With r2SCAN+U, we obtain for Cr2O3F (Imma) a wavelength (dip in reflectance) of 630 nm and a reflectance (dip in reflectance) of 11 %.

With r²SCAN, we obtain for Ti$_{4}$SnC$_{3}$ (P6$_{3}$/mmc) a wavelength (dip in reflectance) of 450 nm and a reflectance (dip in reflectance) of 45 %.

With r²SCAN, we obtain for PuRu3B2 (P6/mmm) a wavelength (dip in reflectance) of 420 nm and a reflectance (dip in reflectance) of 44 %.

With r²SCAN, we obtain for BaCaIr2N2 (P-4m2) a wavelength (dip in reflectance) of 540 nm and a reflectance (dip in reflectance) of 37 %.

Calculations on Ba2AuAl3 (Fmmm) with r²SCAN yield a wavelength (dip in reflectance) of 460 nm and a reflectance (dip in reflectance) of 36 %.

Calculations on CaAgZnGa$_{2}$ (I$\bar{4}$m2) with r²SCAN yield a wavelength (dip in reflectance) of 510 nm and a reflectance (dip in reflectance) of 47 %.

Calculations on CaPd$_{2}$Sb$_{2}$ (I4/mmm) with r²SCAN yield a wavelength (dip in reflectance) of 510 nm and a reflectance (dip in reflectance) of 42 %.

With r²SCAN, we obtain for LaIrAl4Si2 (P4/mmm) a wavelength (dip in reflectance) of 420 nm and a reflectance (dip in reflectance) of 48 %.

Calculations on TiCu$_{5}$ (Cmmm) with r²SCAN yield a wavelength (dip in reflectance) of 700 nm and a reflectance (dip in reflectance) of 47 %.

With r²SCAN, we obtain for Ca$_{3}$Ga$_{2}$Al$_{3}$ (P6$_{3}$/mmc) a wavelength (dip in reflectance) of 630 nm and a reflectance (dip in reflectance) of 54 %.

Calculations on Pa$_{2}$RhC$_{2}$ (I4/mmm) with r²SCAN yield a wavelength (dip in reflectance) of 700 nm and a reflectance (dip in reflectance) of 46 %.

Calculations on MnZn2 (I4/mmm) with r²SCAN yield a wavelength (dip in reflectance) of 400 nm and a reflectance (dip in reflectance) of 46 %.